Calculated properties

Formula & Space group & Case & Theory & Remark & Electron effective mass [m_e] \\
\hline
thallium yttrium sulfide TlYS2 & R-3m, no. 166 & - & PBE & - & 1.13 \\
Ca2WMoO8 & C2 & - & optB88-vdW & doubtful & 4.55 \\
WTeMo2O12 & P4, no. 75 & -2.25% biaxial strain parallel to (100) & PBE & doubtful & 0.23 \\
ordered W0.5Mo0.5O3 & P2_1/m, no. 11 & +3% biaxial strain parallel to (001) & WC & - & 0.80 \\
Cu2In2S3Se & C2 & - & mBJ & - & 0.14 \\
theta-aluminium oxide & - & -1.6% biaxial strain parallel to (001) & PBEsol & - & 0.39 \\
ordered Hf0.5Zr0.5SnSe4 & C2, no. 5 & -3% biaxial strain parallel to (010) & r2SCAN & - & 0.55 \\
cubic perovskite yttrium monoaluminate & - & - & PBEsol & - & 0.45 \\